Simulation summary

## (101) face of α-cristobalite (SiO2) bearing 4.9 single silanols (≡Si–OH) per square nanometre, reaction O-SiH2(NEt2)* + H2O2 → O-SiH2(OOH)* + HNEt2 (co-reactant's ligand exchange; following O-H* + SiH2(NEt2)2 → O-SiH2(NEt2)* + HNEt2; the grafted Si is bonded to one O of the surface), lateral cell size 1.63 nm²
r2SCAN+rVV10 results
remark: not checked against measurements
reactant adsorption energy (negative if bound): -0.64 eV
reaction energy from separated reactants to separated products at the most favorable site found: -0.43 eV

## hydrogen-terminated germanium (111) with one Ge-H bond per top-layer atom, etch step (*Ge)GeCl3 + HF(g) → *GeH + GeCl3F(g) (HF breaking the last Ge-Ge back bond), 1.25 nm² slab model
RPBE//r2SCAN+rVV10 results
remark: not checked against measurements
reactant adsorption energy (negative if bound): -0.04 eV
net energy change from isolated reactants to isolated products: 0.00 eV
energy change on forming the adsorbed products from the separated reactants: 0.17 eV
desorption energy of the gas-phase product: -0.18 eV